Computed values

Within r²SCAN+rVV10, ScS(100) grown on cubic ZnS(110) is found to have a shortest distance across of 2.59 Å and an interface dipole of -1.45 eV.
Within r²SCAN+rVV10, monolayer ZrS2 on Mo(110) (remark: the sheet didn't stay whole) is found to have a unrelaxed work of separation of 2.49 J/m², a spacing of 2.07 Å, a work function of the contact of 4.67 eV and a change of vacuum level on adding the sheet of 0.466 eV.
K2PtCl4(111) contacted by ZrN(100) was studied in r²SCAN+rVV10 with HSE06 band edges (remark: this method failed a lab check: a barrier's change between two metals on one substrate), where its electron barrier equals 0.517 eV and its hole barrier equals 2.55 eV.
Within r²SCAN+rVV10 with HSE06 band edges, SrSe(100) contacted by Ac(100) (remark: this method failed a lab check: a barrier's change between two metals on one substrate) is found to have an electron barrier of 0.199 eV and a hole barrier of 2.74 eV.
WN(10-10) grown on Ho(10-10) was studied in r²SCAN+rVV10, where its work of separation equals 3.51 J/m², its shortest distance across equals 2.16 Å and its contact potential equals 1.59 eV.
Within r²SCAN+rVV10 with HSE06 band edges, Li3P(10-10) contacted by Ir(110), fit 3 (remark: this method failed a lab check: a barrier's change between two metals on one substrate) is found to have an electron barrier of -0.184 eV and a hole barrier of 1.47 eV.
Within r²SCAN+rVV10, Si(110) grown on GdTaO4(001) is found to have a work of separation of 1.20 J/m², a shortest distance across of 1.71 Å and an interface dipole of 0.907 eV.
Within DFT (r2SCAN), Zr3Hf on amorphous ZrO2 (remark: a learned potential made the glass) is found to have a work function of the parted electrode of 3.51 eV and a unrelaxed work of separation of 4.22 J/m².